{"compound": "NdNi4Cu", "space_group": "Cmmm", "system": "-1.5% biaxial strain in the (001) plane", "method": "DFT-PBEsol", "remark": "doubtful: the cells may be in different spin or electronic states, so their differences needn't come from the stated change", "shortest Nd nearest-neighbour distance [Å]": 2.719}